First-principles data

tetragonal Li2CaOS (P4/mmm) was studied in PBEsol, where its ΔEf equals -1.98 eV/atom. Within PBEsol, Sc3ZrSn2 (P-4m2) is found to have a ΔEf of -0.60 eV/atom.